Calculated properties

With HISS, we obtain for V_O + N near the interface of a-HfO2 on a-SiO2 (within non-crystalline SiO2, 1.5 Å from interface no. 1) (remark: one site in one model; shallow levels aren't counted) a stable charge state at the VBM of amorphous HfO2 of 1 e and a q at EF = E_CBM of amorphous HfO2 of -1 e.